Calculated properties

tungsten carbide WC [P-6m2], migration of the Cl interstitial, at rest Cl takes a site of C and pushes that atom out, in the fastest direction, nearly isotropic, under 1 bar each of HCl and H2, as if the solution stayed dilute and no compound formed
functional: PBEsol + harmonic transition-state theory on rescaled r2SCAN geometries and vibrations
remark: not checked against measurements; the small cell strains the interstitial, raising its energy; the small cell strains the saddle, raising its energy; a lower path may have been missed
common logarithm of the permeability coefficient in atoms per metre per second at 100 °C: -169.9
common logarithm of the permeability coefficient in atoms per metre per second at 400 °C: -86.5
common logarithm of the permeability coefficient in atoms per metre per second at 800 °C: -47.7

CH3CHCH2* dissociation to CH3CCH2* + H* on the HfN(100) surface exposing both Hf and N
functional: rev-vdW-DF2
remark: this method missed its lab check
activation energy from the adsorbed reactant: 0.91 eV
transition-state energy referenced to the vapor-phase reactant: -0.02 eV

Ir solute at the Σ9(114)[1-10] STGB in bcc Mo, one solute atom per 0.84 nm²
functional: RPBE
remark: the same calculation in r2SCAN missed its lab check
segregation energy at the most stable site, relative to a substitutional site in bulk Mo (negative = favorable segregation): -1.36 eV

non-crystalline In-Zn oxide of metal composition In:Zn = 1:3, O atom (neighbours Zn at 2.01 Å (which has 4 O), Zn at 2.04 Å (3 O), Zn at 2.05 Å (4 O), Zn at 2.10 Å (4 O), Zn at 2.44 Å (5 O); 3.21 Å from the defect) at an O vacancy with one H 2.2 Å away (charge -1; as H on metal; the missing O was bonded to 1 In and 3 Zn; the metals nearest to the vacant site are Zn at 1.6 Å, In at 1.9 Å, Zn at 2.1 Å, Zn at 2.2 Å and Zn at 3.2 Å)
functional: HSE06 ΔSCF on r2SCAN geometries
remark: not checked against measurements; a learned potential made the glass; the structure isn't a minimum in HSE06; it may ionize in a larger cell; metals trap two of the electrons, and in HSE06 such forms are almost never as stable as charge +1; without the cell's charged background, about 0.2 eV higher per unit of positive charge
O 1s core-level binding energy shift relative to the O average in the defect-free film: -0.50 eV

baddeleyite-type HfO2, Ba_Hf-Zr_Hf complex, charge -1, spin 1/2, about C1 symmetry, nucleus: O with 3 Hf at 2.05 to 2.12 Å, 2.66 Å from the atom with the most spin
functional: r2SCAN on HSE06 geometries
remark: this charge is never the stable one; in a test radical the isotropic part was over 25% off the all-electron value
isotropic hyperfine interaction with the oxygen-17 nucleus: -7.62 MHz
axial component of the ¹⁷O hyperfine tensor, (A∥ − A_iso)/2: -4.89 MHz

non-crystalline Ga-Zn oxide of metal composition Ga:Zn = 5:1, O atom (bonded to 2 Ga and 1 Zn at 1.82 to 1.89 Å), defect-free, quenched sample 5
functional: DFT (r2SCAN)
remark: such values missed their lab check; a learned potential made the glass
electric quadrupole coupling constant C_Q of the O-17 nucleus: 5.19 MHz
quadrupolar asymmetry: 0.48

bare (110) facet of InAs, etch step COF2(g) → COF (on 1 As) + F (on 1 In) (COF2 breaking its C-F bond), 1.57 nm² cell
functional: rev-vdW-DF2//r2SCAN+rVV10
remark: not checked against measurements; a higher saddle may lie on the way; the path starts from an adduct; the saddle covers only a later part of the step; the saddle covers only part of the step
reverse activation barrier, E_a,rev: 1.18 eV

SiH2I2* ⟶ SiH2I* + I* on a 15.8 nm⁻² Si-precovered, Si-terminated PtSi(011) surface (b < a < c), 1.58 nm² cell
functional: r2SCAN+rVV10//rev-vdW-DF2
remark: not checked against measurements; the surface itself rearranges; the layer rearranges into a lower form than its reference; the search may have missed a lower arrangement of the layer
reaction energy relative to isolated adsorbed species, without coadsorbate interactions: -1.26 eV

a free-standing (110) film of 6 cation layers cut from rutile (P42/mnm) TiO2, 2×1 cell, bare, doped with 1 Al for Ti and 1 F for O per 38 Å² cell, dopants in the outermost cation layer
functional: PBEsol on r2SCAN+rVV10 geometries
remark: not checked against measurements
solution energy (taking up corundum and HF and giving off rutile TiO2 and H2O): -0.402 eV per Al
ΔE_vac(doped) − ΔE_vac(undoped) with ΔE_vac taken as dopant-side face minus far face: -0.07 eV

β-Si3N4(0001) with 6.0 NH2 and 6.0 NH per nm², reaction N-Zr(NMe2)3* + NH3 → N-Zr(NH2)(NMe2)2* + HNMe2 (co-reactant's ligand exchange; following N-H* + Zr(NMe2)4 → N-Zr(NMe2)3* + HNMe2; the grafted Zr is bonded to one NH and one NH2 of the surface), 1.50 nm² cell
functional: transition-state theory on RPBE//r2SCAN+rVV10
remark: r2SCAN+rVV10 missed its lab check on barriers
log10 k_ads→TS (k in s⁻¹) at 300 °C: 2.2
log10 k_ads→TS (k in s⁻¹) at 400 °C: 3.6

HfF4(100) with a single HfF4 unit added, reaction Hf* + 4 F* + 2 Si(CH3)3(OCH3)(g) → HfF2(OCH3)2(g) + 2 SiF(CH3)3(g) at the added Hf atom (originally bonded to 6 F), 1.52 nm² cell
functional: r2SCAN+rVV10
remark: this method missed its lab check on which materials etch
energy change of the overall reaction per etched atom: 1.83 eV

6-layer WSe2 in AbA BcB CaC BcB CaC AbA stacking, sites lettered from the bottom, anions in capitals
functional: DFT-LDA
remark: not checked against measurements
lattice constant set equal to that of the freestanding monolayer: 3.252 angstrom
dipole potential step (upper vacuum relative to lower vacuum): -199.7 mV
2D electric polarization along the upward surface normal: -1.768 pC/m

thermal ALD of RuAl on Al/Ru-terminated RuAl(110) from RuH2(PF3)4, then AlH(CH3)2, doses: 10 Pa for 2 s then 100 Pa for 10 s, with 5 s purges
functional: a mean-field microkinetic model on r2SCAN+rVV10//rev-vdW-DF2 (worse than guessing on published processes)
remark: this model missed its lab check; growth from the precursor alone may be false; the slab's lower magnetic state isn't used; no growth of RuAl, with solid C favoured; that may be false, as this functional puts deposition too far uphill; the precursor alone deposits more if its residues can form a compound
net areal density of Al atoms added per cycle at 400 °C: 0.00 atoms/nm²
net areal density of Ru atoms added per cycle at 400 °C: 0.00 atoms/nm²

non-crystalline In-Ga oxide of metal composition In:Ga = 1:5, O atom (bonded to 3 Ga; 2.90 Å from the defect) at an O vacancy holding one H (charge +1; as H on metal; the missing O was bonded to 1 In and 2 Ga; nearest metals Ga at 1.6 Å, Ga at 2.0 Å, In at 2.5 Å, Ga at 3.3 Å and Ga at 3.6 Å)
functional: LAK on r2SCAN geometries
remark: such values missed their lab check; a learned potential made the glass
electric quadrupole coupling constant C_Q of the O-17 nucleus: 5.46 MHz

bare amorphous Al2O3, surface Al atom (bonded to 3 O, and to Br of the adsorbate; 0.1 Å below the adsorbate-free surface's top heavy atom) beside reacted HBr (split into Br (on Al) and H (on O)), coverage 0.90 per nm²
functional: r2SCAN ΔSCF on r2SCAN+rVV10 geometries
remark: its lab check passed, but had no case like this; one small patch, and a learned potential made the glass; its calibration, in a metal, may not carry over; other products may be lower
Al 2p3/2 BE (vs. E_vac of the adsorbate-free surface, one-point calibration to experiment): 79.91 eV

monoclinic ZrO2 [P21/c], C on O's site next to La on Zr's site, charge 0, at a 4-fold site of O, C1 symmetry, local vibrational mode: the highest of 2, mainly a stretch of O-C
functional: HSE06 at r2SCAN's lattice
remark: its lab check passed, but had no case like this
harmonic frequency: 1106 cm^-1

OH-terminated α-cristobalite SiO2(101) bearing 4.9 single Si–OH groups per square nanometer, C atom (bonded to 3 H and Ga; one of 2 alike) of intact adsorbed GaMe2Cl, coverage 0.61 per nm²
functional: r2SCAN+rVV10
C-H bond distance: 1.09 angstrom
C-Ga bond distance: 1.94 angstrom
height h above the top non-H atom of the adsorbate-free slab: 2.7 angstrom

Sb2Te3, recoiling Te atom, tetradymite structure, bonded to 6 Sb, 140-atom cell at 0 K, at r2SCAN+rVV10's lattice, kicked along [-0.35 1 -0.65 0.03], 36° from pointing at a bonded neighbour, on a line that passes 0.9 Å from the Te atom 4.2 Å ahead
functional: r2SCAN molecular dynamics
remark: not checked against measurements
displacement threshold energy E_d for creating a stable defect of any kind: 10.4 eV

a single Co adatom at a B step (with a triangular microfacet) of Mg(0001)
functional: DFT (PBEsol)
remark: the adatom is metastable, as it's lower once it enters or rearranges the surface
energy at the lower step edge relative to the terrace: -1.007 eV

indium phosphide InP, Ti_In, net spin 0 μB at charge +1 and 1 μB at charge 0
functional: HSE06 + one-dimensional multiphonon theory
remark: depends on where the coupling is taken; such values missed their lab check badly, and real capture can be far faster
direct multiphonon hole capture cross-section at 300 K, charge state 0: 2.8e-21 cm²
direct multiphonon hole capture cross-section at 150 K, charge state 0: 4.9e-22 cm²
direct multiphonon hole capture cross-section at 450 K, charge state 0: 8.9e-21 cm²
hole trapping coefficient at 300 K via direct multiphonon emission, trap charge state 0 prior to capture: 4e-14 cm³/s
activation energy of the hole capture cross section near 300 K for charge state 0: 0.08 eV

non-crystalline Ga-Zn oxide of metal composition Ga:Zn = 2:1, O atom (neighbours Ga at 1.83 Å (which has 4 O), Ga at 1.88 Å (5 O), Ga at 1.91 Å (4 O); 3.2 Å from the defect) at an O vacancy (charge 0; the missing O was bonded to 2 Ga and 1 Zn; nearest metals Ga at 1.5 Å, Ga at 1.6 Å, Zn at 3.3 Å, Ga at 3.3 Å and Ga at 3.5 Å)
functional: HSE06 ΔSCF on r2SCAN geometries
remark: not checked against measurements; a learned potential made the glass
O 1s core-level binding energy shift relative to the O average in the defect-free film: -0.12 eV

polar orthorhombic (Pca21) HfO2 with La on 3.12% of the cation sites and H on 1.56% of the anion sites, stress-free, one quasi-random Hf31LaO63H cell, uniform polarization reversal with oxygen crossing the cation planes, through Pbcm
functional: DFT-LDA
remark: the same calculation in r2SCAN+rVV10 missed its lab check; real films switch at far lower fields
forward-switching intrinsic E_c, from the steepest gradient of the energy–polarization path: 18.1 MV/cm
intrinsic switching field from the maximum slope of the energy path, backward: 18.2 MV/cm

Al_2 on clean rutile TiO2(110), lowest form found, unreacted with the surface
functional: DFT (PBEsol)
remark: the same calculation in r2SCAN+rVV10 missed its lab check; an atom lies within the surface; the lowest form lies wholly beneath the top layer; the intact adatom is only metastable; the program warned about an electronic state; depends on the slab's thickness
energy gain per atom on clustering of isolated adatoms (positive if clustering is favourable): -0.16 eV
single-atom removal energy, referenced to an isolated adatom on the surface: -0.32 eV

TaF5* + Al* → TaF4* + AlF* on Al-terminated Al3Ta(110) with an Al precoverage of 17.2 per nm², 1.4 nm² cell
functional: r2SCAN+rVV10//rev-vdW-DF2
remark: the same calculation in rev-vdW-DF2 missed its lab check on clean surfaces' barriers; the barrier may be too low, as DFT didn't follow the whole path; a lower minimum lies just before the saddle; DFT didn't follow the whole path
E_act vs. separately adsorbed reactants: 0.41 eV

Si2N2O [Cmc21], F on O's site next to O on N's site, charge +1, spin 1/2, about C1 symmetry, nucleus: O with 2 Si at 1.60 to 1.63 Å, 3.78 Å from the atom with the most spin
functional: hybrid DFT (HSE06)
remark: this charge is never the stable one
principal component of A(¹⁷O) with the smallest absolute value: -4.91 MHz
oxygen-17 hyperfine interaction tensor eigenvalue with the middle absolute value: -4.99 MHz
¹⁷O HFC principal value A_ii (greatest in magnitude): -6.48 MHz
core contribution to the ¹⁷O Fermi contact term: 0.23 MHz

4H-SiC, Ti_Si-H_i complex, 4H polytype, charge 0, spin 1/2, on the quasi-cubic site of Si, about Cs symmetry, nucleus: C with 3 Si at 1.83 to 1.85 Å and 1 Ti at 1.98 Å, 1.98 Å from the atom with the most spin, mean of 2 alike
functional: PBEsol on HSE06 geometries
remark: this charge is never the stable one
A_iso(¹³C): -6.91 MHz
¹³C anisotropic hyperfine parameter b (A∥ = a + 2b): -0.72 MHz
Voronoi atomic spin population ρ: 0.006 electrons

otherwise clean Si(001)-2×1, with its top layer of Ge, reaction GeCl3* → GeCl2* + Cl* (decomposition of an adsorbed fragment; the group's Cl moves to a surface Ge atom that is two bonds from its site, and its Ge atom bonds to a surface Ge atom that is two bonds from its site) at the two atoms of one dimer (Ge-GeCl3 and Ge-Cl), 2.36 nm² cell
functional: r2SCAN+rVV10
remark: this method missed its lab check on barriers; a state with two lone dangling bonds may have a lower, spin-polarized form; may be too high, as neighbouring dimers tilt alike at a saddle
activation energy barrier (E_a): 0.68 eV
barrier for the reverse reaction: 0.89 eV

hydroxyl-terminated wurtzite ZnO(0001) with bridging OH at a surface density of 5.6 nm⁻², C atom (in C2H5; bonded to 2 H and C, and to Zn of the surface) of reacted ZnEt2 (split into C2H5Zn (on O) and C2H5 (on Zn)), coverage 0.92 per nm²
functional: r2SCAN+rVV10
remark: the slab has an unscreened polarization field; other products may be lower
C-H bond distance: 1.10 angstrom
bond length d(C-C): 1.53 angstrom
length of the C-Zn bond to the substrate: 2.00 angstrom
height h above the top non-H atom of the adsorbate-free slab: 0.9 angstrom

H-terminated Ge(111) (one H per surface Ge atom), etch step (*Ge)SiH2F + HF(g) + H2O(g) → *GeH + H2O(g) + SiH2F2(g) (HF breaking the last Si-Ge back bond, with H2O as the proton's relay), 1.25 nm² cell
functional: RPBE//r2SCAN+rVV10
remark: r2SCAN+rVV10 missed its lab check on barriers
activation energy from the adsorbed state: 0.84 eV
ΔE_TS vs. isolated reactants: 0.64 eV
reverse activation energy relative to the adsorbed products: 1.67 eV

H2 on Cl-precovered Ir(111) (7.8 Cl/nm²), 1.03 nm² cell
functional: optB88-vdW//rev-vdW-DF2
remark: the same calculation in rev-vdW-DF2 missed its lab check on clean surfaces; the search may have missed a lower arrangement of the layer; it binds differently on the clean surface
adsorption energy relative to that on the clean surface (positive = destabilized): -0.09 eV

solid Ag3(C5HF6N2)3 (C5HF6N2 has SMILES FC(F)(F)c1cc(C(F)(F)F)[n-]n1), molecular crystal, space group P-1, 2 formula units per primitive cell, an ordered model of a disordered crystal
functional: rev-vdW-DF2
dens.: 2.723 g/cm3
lowest non-acoustic phonon frequency at the Gamma point: 18 cm^-1

F-covered AlN(0001) (3 F per 4 topmost Al), surface Al atom (bonded to F and 3 N; 1.7 Å below the adsorbate-free surface's top heavy atom; one of 3 alike) beside intact adsorbed acetylacetone (enol), coverage 1.00 per nm²
functional: HSE06 ΔSCF on r2SCAN+rVV10 geometries
remark: its lab check passed, but had no case like this; the slab has an unscreened polarization field; the slab's own field lowers the top's lines by roughly 0.55 eV against the substrate's; its calibration, in a metal, may not carry over; a bond of the surface opens
Al 2p3/2 BE (vs. E_vac of the adsorbate-free surface, one-point calibration to experiment): 79.67 eV